First-principles data

Ta3N5 in Cmcm, Re on Ta's site, on the 8f site with 6 N neighbours at a mean 2.09 Å / r2SCAN / net atomic charge of Re from Bader analysis, defect charge state +2: 2.50 e / net atomic charge of Re from Bader analysis, defect charge state +1: 2.35 e / net atomic charge of Re from Bader analysis, defect charge state 0: 2.17 e
tetragonal perovskite PTO, Re-on-Pb substitution / r2SCAN (remark: this charge state isn't settled) / net atomic charge of Re from Bader analysis, defect charge state +4: 2.74 e / net atomic charge of Re from Bader analysis, defect charge state +3: 2.53 e / net atomic charge of Re from Bader analysis, defect charge state +2: 2.20 e / net atomic charge of Re from Bader analysis, defect charge state -1: 1.12 e / net atomic charge of Re from Bader analysis, defect charge state -3: 0.64 e